{"compound": "CdBeSeTe", "space_group": "Pmm2", "method": "r²SCAN", "volume [Å³/atom]": 25}
{"compound": "InSbS2Se", "space_group": "P21/m", "method": "rSCAN", "remark": "doubtful: it includes the strain energy of another functional's geometry", "formation energy [eV/atom]": -0.4}
{"compound": "HfSn4S6Se4", "space_group": "P3m1", "method": "r2SCAN+D3(BJ)-ATM", "hole mass (harmonic mean over directions) [m_e]": 0.287}
{"compound": "MgO", "space_group": "Fm-3m", "system": "+1.6% uniaxial strain along [110], other dimensions held", "method": "WC", "calculated band gap [eV]": 4.5, "experimental value": "unstrained MgO (Fm-3m): band gap = 7.8 eV (direct)"}
{"compound": "MgCdZnS3", "space_group": "Cm", "method": "PBEsol", "static dielectric constant": 8}
{"compound": "VCo2Zn", "space_group": "P4/mmm", "method": "HSE06", "formation energy [eV/atom]": 0.2}
{"compound": "Cr3SnGe2", "space_group": "P6/mmm", "method": "PBEsol", "bulk modulus [GPa]": 162}
{"compound": "In2Te2BrI", "space_group": "Cm", "method": "LDA", "volume [Å³/atom]": 35}